r2SCAN predicts that Ca2Cu3PdSn4 (P-4m2, #115) has an enthalpy of formation of -0.40 eV atom⁻¹.
r2SCAN gives CuLaY2 (P4mm, #99) an enthalpy of formation of -0.04 eV atom⁻¹.
r²SCAN+rVV10 gives Cl6ErKMg (P-31c, #163) an enthalpy of formation of -2.47 eV atom⁻¹.
r²SCAN+rVV10 predicts that C10H18AgN3O6 (P-1, #2) has an enthalpy of formation of -0.35 eV atom⁻¹.
r2SCAN gives Ra3Am2O7 (I4/mmm) an enthalpy of formation of -2.95 eV atom⁻¹.
r²SCAN+rVV10 predicts that B2Ba2S6Sr (C2/m, #12) has an enthalpy of formation of -1.62 eV atom⁻¹.
r2SCAN predicts that Hf6MnTe2 (P-62m, #189) has an enthalpy of formation of -0.39 eV atom⁻¹.
r²SCAN+rVV10 gives Br6GaHfNa (P-31c, #163) an enthalpy of formation of -1.38 eV atom⁻¹.
r²SCAN+U predicts that CeK3O6Sb2 (P-3m1, #164) has an enthalpy of formation of -2.23 eV atom⁻¹.
r2SCAN predicts that Li2TlSb (Fm-3m) has an enthalpy of formation of -0.47 eV atom⁻¹.
r2SCAN predicts that Au2BaPd (R-3m, #166) has an enthalpy of formation of -0.58 eV atom⁻¹.
r2SCAN predicts that CuPtY2 (Pmn2_1, #31) has an enthalpy of formation of -0.84 eV atom⁻¹.
r2SCAN gives CeRhSn2 (Cmcm, #63) an enthalpy of formation of -0.79 eV atom⁻¹.
r²SCAN+rVV10 gives C12H13Br2OP (Cc, #9) an enthalpy of formation of -0.13 eV atom⁻¹.
r²SCAN+rVV10 predicts that C15H13CdN3O5S (P-1) has an enthalpy of formation of -0.32 eV atom⁻¹.
r²SCAN+rVV10 gives RbNp2SbS8 (Cm) an enthalpy of formation of -1.25 eV atom⁻¹.
r²SCAN+rVV10 gives Br6PaTl (R-3, #148) an enthalpy of formation of -1.44 eV atom⁻¹.
r²SCAN+rVV10 predicts that Bi3In4 (R-3, #148) has an enthalpy of formation of 0.03 eV atom⁻¹.
r2SCAN predicts that AuCuSi (F-43m, #216) has an enthalpy of formation of 0.03 eV atom⁻¹.
r²SCAN+rVV10 predicts that AgCl4Rb2Tl (Cmcm, #63) has an enthalpy of formation of -1.56 eV atom⁻¹.
r2SCAN predicts that CaMgSi (P-62m) has an enthalpy of formation of -0.49 eV atom⁻¹.
r2SCAN gives B2NbRh5Sc2 (P4/mbm, #127) an enthalpy of formation of -0.81 eV atom⁻¹.
r2SCAN predicts that Rh6Se8Sr (R-3, #148) has an enthalpy of formation of -0.62 eV atom⁻¹.
r2SCAN predicts that Na2AgPdF6 (P1) has an enthalpy of formation of -2.04 eV atom⁻¹.